1. zircon-type ZrSiO4, silicon-site phosphorus, charge +1: r²SCAN (remark: such values missed their lab check, which had only other elements) initial-state Zr 3d core-level shift (CLS) in binding energy vs. pristine bulk, mean over 2 atoms 3.0 Å from the defect centre 0.43 eV, initial-state Zr 3d core-level shift (CLS) in binding energy vs. pristine bulk, mean over 2 atoms 3.7 Å from the defect centre 0.39 eV